Crystal & Space group & Functional & Remark & Result \\
\hline
MnGa3O6 & P-1 & HSE06 & - & largest atomic moment 3.32 μB; magnetisation 0.00 T; lead of parallel spins over the best other order -17 meV per magnetic atom \\
Mo$_{13}$S$_{25}$ & No. 51 & r²SCAN+D4 & - & volume 18.4 Å³/atom \\
Ga$_{12}$O$_{17}$ & No. 12 & r2SCAN & - & shear modulus 76 GPa; Young's modulus 198 GPa \\
Li$_2$PtSb & No. 216 & r²SCAN+rVV10 & - & bulk modulus 92 GPa \\
Hf$_2$CuBeAl$_2$ & No. 12 & r2SCAN & - & bulk modulus 132 GPa \\
BaCaTi$_2$O$_6$ & No. 26 & r2SCAN & - & density 5.01 g/cm³; energy above competing phases 32 meV/atom; cohesive energy 6.45 eV/atom \\
Ca$_2$Al$_6$O$_{11}$ & No. 58 & r2SCAN & - & shear modulus 65 GPa; Young's modulus 163 GPa \\
Ag$_2$HgSnSe$_3$S(001) & No. 8 & r²SCAN+rVV10 & may be polar & surface energy 0.85 J/m2 \\
orthorhombic perovskite YGaO$_3$(010) & - & r2SCAN & - & ionization potential 6.48 eV \\
SrAl$_2$Ge$_2$ & No. 139 & r2SCAN & - & volume 22.4 Å³/atom \\
YbSn$_2$P$_2$ & No. 166 & r²SCAN+rVV10 & - & volume 23.6 Å³/atom \\
Cs4KVWO4F8 & Pmm2 & r2SCAN & - & hole self-trapping energy 1.31 eV; depth of the self-trapped hole's level 3.05 eV \\
zinc tungstate (ZnWO$_4$) & No. 216 & r2SCAN & - & hole self-trapping energy 0.63 eV; depth of the self-trapped hole's level 1.50 eV \\
YO & P-3m1 & r2SCAN & - & shear modulus 38 GPa; Young's modulus 98 GPa \\
Ba2Nb2O5N & Pm & r2SCAN & - & density 6.63 g/cm³; energy above competing phases -8 meV/atom; cohesive energy 6.44 eV/atom; states at Fermi level 0.19 per eV per atom \\
Ni$_9$ZnGa$_8$ & No. 162 & r2SCAN & - & density 8.93 g/cm³; energy above competing phases 31 meV/atom; cohesive energy 4.03 eV/atom; states at Fermi level 0.40 per eV per atom \\